DFT results

With rev-vdW-DF2, we obtain for the band of the Si-O stretch of OH bonded to Si (mixed with the motion of the slab's own bonds; one mode per cell) at the reacting site after the step O-H* + Ru(EtCp)(dmpd) → O-Ru(EtCp)* + Hdmpd (dmpd = 2,4-dimethylpentadienyl) on hydroxylated α-cristobalite SiO2(101) (single silanols, 4.9 OH/nm²) (supercell cross-section 1.6 nm²) (remark: the product may have lower forms) a mean internuclear distance r of the bonds taking part in the stretch of 1.642 Å.
With rev-vdW-DF2, we obtain for the band of the Si-H stretch of SiH bonded to three Si (2 modes per cell) at the reacting site after the step SiH3CH3(g) → SiH2CH3* + H* (at two bonded surface atoms (bare Si and bare Si)) on H/Si(110) (H-capped everywhere but the reacting site) (supercell cross-section 1.3 nm²) (remark: the product may have lower forms) a mean internuclear distance r of the bonds taking part in the stretch of 1.509 Å.
Calculations on the band of the Si-H stretch of SiH bonded to three C (one mode per cell) at the reacting site before the step SiH3(g) + H* → SiH4(g) (at a surface Si atom) on H-covered 4H-SiC(0001) (supercell cross-section 1.0 nm²) with r2SCAN+rVV10 yield a mean internuclear distance r of the bonds taking part in the stretch of 1.491 Å and a Cartesian force constant of the bonded pair projected onto the bond axis of 15.7 eV/Å².
Calculations on the band of the C-H stretch of CH2 bonded to C and N (the higher in wavenumber of 2 such; one mode per cell) at the reacting site after the step Ge-H* + Hf(NEtMe)4 → Ge-Hf(NEtMe)3* + HNEtMe on H-saturated Ge(100)-2×1 (two H per dimer, one on each Ge) (supercell cross-section 1.3 nm²) with PBEsol (remark: the product may have lower forms) yield a mean internuclear distance r of the bonds taking part in the stretch of 1.106 Å.
Calculations on the band of the N-H stretch of weakly hydrogen-bonded NH bonded to two Si (one mode per cell) at the reacting site before the step N-H* + Hf(NMe2)4 → N-Hf(NMe2)3* + HNMe2 on NH2/NH-terminated β-Si3N4(0001) (6.0 NH2 nm⁻², 6.0 NH nm⁻²) (supercell cross-section 1.5 nm²) with PBEsol yield a mean internuclear distance r of the bonds taking part in the stretch of 1.040 Å.
With PBEsol, we obtain for the band of the C-C stretch of CH bonded to two C and Ru (mixed with the bend of CH bonded to two C and Ru; the highest in wavenumber of 4 such; 2 modes per cell) at the reacting site after the step aniline → NHPh* + H* (aniline dissociates at a bond to H) on pristine Ru(0001) (supercell cross-section 1.0 nm²) (remark: the product may have lower forms) a mean internuclear distance r of the bonds taking part in the stretch of 1.446 Å.
With PBEsol, we obtain for the band of the O-H stretch of OH bonded to two Al (the lower in wavenumber of 2 such; one mode per cell) at the reacting site before the step O-H* + MoCl5 → O-MoCl4* + HCl on hydroxylated α-Al2O3(0001), with 15.3 bridging OH per nm² (1.4 nm² cell) a mean internuclear distance r of the bonds taking part in the stretch of 0.973 Å.
Calculations on the band of the O-H stretch of OH bonded to Al (2 modes per cell) on AlN(0001) with Al on-top site coverages θ(OH) = 0.75 and θ(H2O) = 0.25 (supercell cross-section 1.0 nm²) with rev-vdW-DF2 (remark: the slab has an unscreened polarization field) yield a mean internuclear distance r of the bonds taking part in the stretch of 0.974 Å.
With PBEsol, we obtain for the band of the symmetric Ti-O stretch of O bonded to three Ti (the highest in wavenumber of 3 such; one mode per cell) on TiN(111), with a full layer of O in the places of the next N (supercell cross-section 0.9 nm²) (remark: an idealized termination) a mean internuclear distance r of the bonds taking part in the stretch of 1.959 Å.
With PBEsol, we obtain for the band of the O-H stretch of weakly hydrogen-bonded OH bonded to Ga (2 modes per cell) on hydroxylated (010) β-Ga2O3 (OH coverage: 5.8 nm⁻² terminal, 5.8 nm⁻² bridging) (supercell cross-section 1.4 nm²) a mean internuclear distance r of the bonds taking part in the stretch of 0.975 Å.
With rev-vdW-DF2, we obtain for the band of the antisymmetric Ga-N stretch of NH bonded to three Ga (mixed with the skeletal bend at NH bonded to three Ga; skeletal bend at Ga bonded to three N and O; 11 modes per cell) on GaN(10-10) fully covered with Ga–OH and N–H groups (one adsorbate per top-layer Ga or N) (supercell cross-section 1.0 nm²) a mean internuclear distance r of the bonds taking part in the stretch of 1.951 Å.